Cu₇Fe₁₀TcO₂₄ (space group C2/m) | r2SCAN | theoretical bandgap energy 0.59 eV
AgZnBSe₃ (space group I4̄) | r2SCAN+rVV10 | theoretical bandgap energy 1.62 eV
lammerite (copper arsenate) | PBE0 | theoretical bandgap energy 4.57 eV
Zn₂TeSe (space group Pna2₁) | G0W0 with spin-orbit coupling | theoretical bandgap energy 2.45 eV; vs expt.: ZnSe0.5Te0.5 (alloy, F-43m): band gap 2.12 eV
AlTiTaO₆ (space group P2₁2₁2) | HSE06 | theoretical bandgap energy 4.21 eV
Fe₂MoO₆ (space group Pbcn) | r2SCAN+U | theoretical bandgap energy 1.75 eV
CaHf(BO₃)₂ (space group R3) | PBE0 | theoretical bandgap energy 7.70 eV
C₂NF₃ (space group R3m) | GW (G0W0 from r2SCAN) | theoretical bandgap energy 13.07 eV